First-principles data

We ran Meep, on r2SCAN on Sc2Fe3Co (space group R-3m) and found that its extinction ratio of the wire grid at 365 nm is 29.5 dB and its 365 nm transmittance as a wire-grid polarizer is 67 %. We ran HSE06, with r2SCAN's spin-orbit correction on m-gallium telluride and found that its calculated photodiode band gap is 1.63 eV.